DFT results

Formula  Symmetry  Method  Result
Cu2HfS2Se  C2/m  PET-OMAD-S (machine-learned potential)  Voigt–Reuss–Hill shear modulus 21.53 GPa; Hill Young's modulus E_H 56.36 GPa; Poisson's ratio (Voigt–Reuss–Hill average) 0.309; v_L (polycrystal) 3.473 km/s; polycrystalline shear wave velocity 1.826 km/s; Debye temperature (elastic) 226.9 K
NbSe3Sr  Pm-3m  MACE-MPA-0 (machine-learned potential)  Voigt–Reuss–Hill shear modulus 20.90 GPa; Hill Young's modulus E_H 57.01 GPa; elastic stiffness coefficient c11 111.5 GPa; elastic stiffness coefficient c12 48.89 GPa; elastic stiffness coefficient c44 15.85 GPa; Poisson's ratio (Voigt–Reuss–Hill average) 0.364
AuInS2  P42/m  DFT-r2SCAN  Voigt–Reuss–Hill shear modulus 5.88 GPa; Hill Young's modulus E_H 14.82 GPa; elastic stiffness coefficient c11 12.27 GPa; elastic stiffness coefficient c12 3.23 GPa; elastic stiffness coefficient c13 5.85 GPa
IrO6SnSr2  C2/m  MACE-MPA-0 (machine-learned potential)  Voigt–Reuss–Hill shear modulus 46.67 GPa; Hill Young's modulus E_H 126.5 GPa; Poisson's ratio (Voigt–Reuss–Hill average) 0.355; v_L (polycrystal) 5.351 km/s; polycrystalline shear wave velocity 2.535 km/s; Debye temperature (elastic) 358.3 K